## monoclinic (P21/c) HfO2 with Sc on 12.5% of the cation sites and compensating vacancies on 3.12% of the O sites, clamped to the polar phase's (001) plane at +2% biaxial strain, in its own lowest orientation, one quasi-random Hf28Sc4O62 cell
r2SCAN+rVV10 results
Z*(Sc), mean: 3.86 e
Z*(Hf), mean: 5.07 e
Z*(O), mean: -2.54 e

## mixed H/I-terminated Si(111), made from the one-H-per-top-Si-atom surface by replacing 5.2 H per nm² with I, 1.15 nm² surface cell
r2SCAN+rVV10 results
remark: from a provisional projection
ICOHP(I-Si), mean for added I bonded to 1 Si: -5.36 eV
average I–Si ICOBI of added I atoms coordinated to 1 Si: 0.95

## epitaxial Pd strained to the in-plane lattice of Cu(111)
RPBE results
remark: the same calculation in r2SCAN+rVV10 missed its lab check on wetting
per-atom atomization energy of the first adsorbed monolayer, to free atoms and the bare substrate: 3.19 eV
energy change per atom on swapping the first monolayer with the substrate's outermost layer: 0.10 eV

## Co/Si-terminated CoSi(100) with one Si atom 0.6 Å below the surface replaced by B
RPBE on rescaled rev-vdW-DF2 geometries results
remark: the same calculation in rev-vdW-DF2 missed its lab check on pure metals
E_seg (vs. equivalent site 4.4 Å deep, negative when this site is preferred): 0.16 eV

## amorphous Ga2O3, Ga atom (bonded to 5 O at 1.86 to 2.09 Å), non-defective cell, melt-quench realization 3
r2SCAN meta-GGA results
remark: such values missed their lab check; a learned potential made the glass
NQCC C_Q for Ga-71: 15.5 MHz
asymmetry ηQ of the quadrupole coupling tensor: 0.53

## BHOCH(CH2N(CH3)2)(CH3)* on Ni(111)
rev-vdW-DF2 results
Bader net charge Q_ads: 0.00 e
ΔWF on adsorption, 0.85 nm² per adsorbate: -1.44 eV
ω_max of the adsorbate (harmonic): 3063 1/cm

## pristine Ir(111), ordered monolayer of the thiol C8H18S (R-SH → RS* + ½ H2, R = octyl), surface density 4.49 molecules per nm², 2 in each cell
BEEF-vdW on rev-vdW-DF2 geometries results
remark: this kind of calculation missed its lab check; such changes were mostly too negative
work function difference (coated minus uncoated): -1.95 eV

## [MoO2F2(OH)]− in water, distorted trigonal bipyramidal, singlet
ωB97M-V/SMD//B3LYP-D4 with no outer waters results
IAO partial charge of Mo: 2.00 e
mean IAO partial charge on the F ligands: -0.62 e
avg. O(oxo) IAO charge: -0.66 e
net charge of the coordinated OH group in the intrinsic atomic orbital basis: -0.45 e
partial charge on the most positive H atom from intrinsic atomic orbital analysis: 0.404 e

## bond scission of adsorbed BN(CH3)2 that gives N(CH3)2* and B* on molybdenum (321)
harmonic transition-state theory on RPBE//rev-vdW-DF2 results
log10 k_fwd (s⁻¹) at 200 °C: 2.7
log10 k_fwd (s⁻¹) at 300 °C: 4.6
log10 k_fwd (s⁻¹) at 400 °C: 6.0
log10 kb (s⁻¹ per site, unit coverages) at 300 °C: 3.6

## gas-phase dissociative ionization e⁻ + CuCp(C2H4) → Cu(C2H4)⁺ + Cp + 2 e⁻
PBE0-D3(BJ)//ωB97X-D3(BJ) results
remark: not checked against measurements
thermodynamic energy threshold E_thr at 0 K: 9.67 eV

## HBr(aq) + In(OH)2(OIn(OH)2(H2O))(H2O)(aq) → InBr(OH)2(H2O)(aq) + In(OH)3(H2O)(aq), undissociated solutes at 1 mol L⁻¹ in pure water, no explicit solvent molecules
ωB97M-V/SMD//B3LYP-D4 results
remark: checked against only a few measurements
ΔrG(25 °C): -72.5 kJ mol⁻¹
electronic reaction energy: -52.2 kJ mol⁻¹

## Pca2₁ ZrO2 with 12.5% Al on cation sites and 6.25% F on anion sites, unstressed, one Zr28Al4O60F4 special quasi-random structure, single-domain, long axis labelled 1, positive 3 along the polarization relative to the fluorite parent phase
DFT-LDA results
remark: not checked against measurements; the polar phase is strongly distorted; a more distorted form of the stress-free polar phase is lower
elastic constant C11: 254 GPa
elastic constant C22: 356 GPa
elastic constant C33: 367 GPa
elastic constant C23: 126 GPa
elastic constant C13: 79 GPa
elastic constant C12: 97 GPa